Compound; Space group; Case; Theory; Volume [Å³/atom]
ordered Sn0.75Si0.25; P3m1; -1% biaxial strain in the (0001) plane; SCAN; 30.5